Task: estimate the SCAN+rVV10 result for CdMgO2 in P63/mmc.
Answer: volume 15.6 Å³/atom